{"formula": "clean tungsten (110) surface", "case": "Si2Cl6 adsorbed, 1.13 nm² cell", "xc": "r2SCAN+rVV10", "remark": "a lower, reacted state exists", "adsorption energy for molecular (undissociated) adsorption, negative if favourable [eV]": -0.87}
{"formula": "methylated amorphous SiO2 (a model of SiOCH), with 2.8 Si-CH3 and 1.4 OH per nm²", "case": "1-octanethiol adsorbed, 2.90 nm² cell", "xc": "r2SCAN+rVV10", "remark": "not checked against measurements; one patch of a glass that a learned potential made; the slab may have a lower form", "adsorption energy for molecular (undissociated) adsorption, negative if favourable [eV]": -0.89}
{"formula": "amorphous HfO2 surface with an OH density of 6.7 nm⁻²", "case": "bis(ethylcyclopentadienyl)ruthenium adsorbed on a full inhibitor layer of butanethiol (bound by BuSH + OH* → C4H9S* + H2O; 3.3 per nm²), 1.19 nm² cell", "xc": "HSE06-D3(BJ)//r2SCAN+rVV10", "remark": "not checked against measurements; one patch of a glass that a learned potential made", "adsorption energy for molecular (undissociated) adsorption, negative if favourable [eV]": -0.83}
{"formula": "bare (100) face of TiN", "case": "MoCl5 adsorbed on a full inhibitor layer of methanethiol (bound by MeSH → CH3S* + ½ H2; 6.2 per nm²), 1.78 nm² cell", "xc": "rev-vdW-DF2//r2SCAN+rVV10", "remark": "not checked against measurements; it binds more strongly between the inhibitors; its electronic state is in doubt; the adsorbed precursor is ionized, so this holds only at about one per cell", "adsorption energy for molecular (undissociated) adsorption, negative if favourable [eV]": -1.14}
{"formula": "bare Mo(110)", "case": "TaCl5 adsorbed, 1.12 nm² cell", "xc": "r2SCAN+rVV10", "adsorption energy for molecular (undissociated) adsorption, negative if favourable [eV]": -4.76}
{"formula": "amorphous Si3N4 with 4.3 NH2 and 4.3 NH per nm²", "case": "(cyclopentadienyl)tris(dimethylamido)hafnium adsorbed on a full inhibitor layer of trichloro(propyl)silane (bound by Si(nPr)Cl3 + H* → SiC3H7Cl2* + HCl; 2.6 per nm²), less one molecule per cell,, 1.16 nm² cell", "xc": "ωB97M-V//r2SCAN+rVV10", "remark": "not checked against measurements; one patch of a glass that a learned potential made; the slab has a lower form", "adsorption energy for molecular (undissociated) adsorption, negative if favourable [eV]": -0.83}
{"formula": "clean ruthenium (0001) surface", "case": "H2O adsorbed on a full inhibitor layer of acetylacetone (enol) (bound by Hacac → C5H7O2* + ½ H2; 2.5 per nm²), 1.57 nm² cell", "xc": "rev-vdW-DF2//r2SCAN+rVV10", "remark": "r2SCAN+rVV10 missed its lab check on layers' densities and losses", "adsorption energy for molecular (undissociated) adsorption, negative if favourable [eV]": -0.45}
{"formula": "OH-terminated a-WO3 (4.1 OH/nm²) as a model for tungsten native oxide", "case": "bis(ethylcyclopentadienyl)ruthenium adsorbed on a full inhibitor layer of (dimethylamino)trimethylsilane (bound by SiMe3(NMe2) + H* → SiC3H9* + C2H7N; 2.7 per nm²), 1.46 nm² cell", "xc": "HSE06-D3(BJ)//r2SCAN+rVV10", "remark": "not checked against measurements; one patch of a glass that a learned potential made", "adsorption energy for molecular (undissociated) adsorption, negative if favourable [eV]": -0.75}